AgAlGeSe₄ (I4̄); mBEEF; cell volume per atom: 26 Å³ per atom